First-principles data

formula  system  method  remark  result
clean (10-10) facet of AlN  ordered monolayer of the amine C18H39N (R-NH2 → RNH2*, R = octadecyl), molecules packed at 2.59 per nm², 2 to a cell  rev-vdW-DF2  not checked against measurements; protons moved, so the layer isn't quite the equation's product  reaction energy per molecule relative to the uncoated surface and gas-phase molecules (negative = favorable) -3.93 eV; reaction energy per unit area relative to the uncoated surface and gas-phase molecules (negative = favorable) -10.2 eV/nm²
clean Ag(111)  ordered monolayer of the phosphonic acid C7H9O3P (R-PO(OH)2 → RPO3H* + ½ H2, R = benzyl), molecules packed at 3.97 per nm², 2 to a cell  BEEF-vdW on rev-vdW-DF2 geometries  not checked against measurements  reaction energy per molecule relative to the uncoated surface and gas-phase molecules (negative = favorable) -0.99 eV; WF of the uncoated surface 4.67 eV
clean Ir(111)  ordered monolayer of the phosphonic acid C12H11O3P (R-PO(OH)2 → RPO3H* + ½ H2, R = biphenyl-4-yl), molecules packed at 3.93 per nm², 2 to a cell  BEEF-vdW on rev-vdW-DF2 geometries  not checked against measurements; a thicker slab probably binds a little more strongly  reaction energy per molecule relative to the uncoated surface and gas-phase molecules (negative = favorable) -1.43 eV
rutile SnO2, clean (110) surface  ordered monolayer of the phosphonic acid C11H26NO3P (R-PO(OH)2 → RPO3H* + H*, R = 11-aminoundecyl, H* on a surface anion), molecules packed at 3.11 per nm², 2 to a cell  BEEF-vdW on rev-vdW-DF2 geometries  not checked against measurements; sensitive to the slab's thickness; a proton has passed between the heads, so the equation gives their average form  reaction energy per molecule relative to the uncoated surface and gas-phase molecules (negative = favorable) -3.46 eV
clean Rh(111)  ordered monolayer of the phosphonic acid C12H24F3O3P (R-PO(OH)2 → RPO3H* + ½ H2, R = 12,12,12-trifluorododecyl), molecules packed at 3.22 per nm², 1 to a cell  optB88-vdW on rev-vdW-DF2 geometries  not checked against measurements  reaction energy per molecule relative to the uncoated surface and gas-phase molecules (negative = favorable) -2.95 eV
OH-saturated 4H-SiC(0001), each outermost Si carrying one OH  ordered monolayer of the silanetriol C10H7F17O3Si (O-H* + R-Si(OH)3 → O-Si(OH)2R* + H2O, R = 1H,1H,2H,2H-perfluorodecyl), molecules packed at 2.44 per nm², 1 to a cell  r2SCAN+rVV10 on rev-vdW-DF2 geometries  not checked against measurements; on the hexagonally stacked one of this polytype's two terraces; the silanes aren't cross-linked  reaction energy per molecule relative to the uncoated surface and gas-phase molecules (negative = favorable) -1.50 eV
clean Cu(100)  ordered monolayer of C6H6O (R-OH → RO* + ½ H2, R = phenyl), molecules packed at 4.51 per nm², 2 to a cell  r2SCAN+rVV10 on rev-vdW-DF2 geometries  not checked against measurements  reaction energy per molecule relative to the uncoated surface and gas-phase molecules (negative = favorable) -0.99 eV; WF of the uncoated surface 4.65 eV
clean (10-10) facet of GaN  ordered monolayer of the thiol C12H23F3S (R-SH → RS* + H*, R = 12,12,12-trifluorododecyl, H* on a surface anion), molecules packed at 2.43 per nm², 2 to a cell  optB88-vdW on rev-vdW-DF2 geometries  not checked against measurements  reaction energy per molecule relative to the uncoated surface and gas-phase molecules (negative = favorable) -4.09 eV